{"compound": "LaYS3", "space_group": "P21/m", "method": "GGA-PBEsol", "calculated band gap [eV]": 0.70}
{"compound": "Lu₃Sc₃Al₂N", "space_group": "Fmm2, orthorhombic", "method": "HSE", "calculated band gap [eV]": 0.00}
{"compound": "Ti₂Te₃", "space_group": "C2/m, monoclinic", "system": "(010) surface, d_slab = 3.7 Å", "method": "HSE12s", "calculated band gap [eV]": 1.29}
{"compound": "Hf₃TiS₆Se₂", "space_group": "Cm, monoclinic", "method": "rev-vdW-DF2", "calculated band gap [eV]": 0.35}
{"compound": "Sb6Te3Se", "space_group": "Pm", "method": "GGA-PBEsol", "calculated band gap [eV]": 0.00}
{"compound": "HfIrSb", "space_group": "P4̄2m, tetragonal", "method": "GGA-PBEsol", "calculated band gap [eV]": 0.00}
{"compound": "InSn₅", "space_group": "Cmmm, orthorhombic", "system": "(010) surface, d_slab = 21.6 Å", "method": "HSE", "calculated band gap [eV]": 0.00}
{"compound": "Sc₄S₅Se", "space_group": "C2/m, monoclinic", "system": "(010) surface, d_slab = 7.4 Å", "method": "N12-SX", "calculated band gap [eV]": 2.47}
{"compound": "Ba₂CaS₃", "space_group": "Immm, orthorhombic", "system": "(010) surface, d_slab = 12.3 Å", "method": "LDA", "calculated band gap [eV]": 2.08}
{"compound": "Sr₂Ag", "space_group": "I4/mcm, tetragonal", "system": "(101) surface, d_slab = 13.2 Å", "method": "HSE", "calculated band gap [eV]": 0.00}
{"compound": "Ag2ZnGeSe4", "space_group": "Fmm2", "method": "GGA-PBEsol", "calculated band gap [eV]": 0.00}
{"compound": "Ba₃Nb₂TiO₉", "space_group": "P3̄m1, trigonal", "method": "HSE", "calculated band gap [eV]": 0.00}
{"compound": "SnSi₄", "space_group": "Imm2, orthorhombic", "method": "sX-LDA", "calculated band gap [eV]": 0.46}
{"compound": "IrZn₈", "system": "slab model of the (100) surface, approx. thickness: 8 Å, orientation: {110} (parent cubic basis), substitution: Cd for outermost Zn", "method": "HSE", "calculated band gap [eV]": 0.00}
{"compound": "YGa₂", "space_group": "P6/mmm, hexagonal", "method": "SCAN", "calculated band gap [eV]": 0.00, "experimental value": "band gap 0 eV (C32, a metal, no gap)"}
{"compound": "Ba₂LaO₃", "space_group": "Immm, orthorhombic", "system": "(010) surface, d_slab = 10.6 Å", "method": "HSE", "calculated band gap [eV]": 0.00}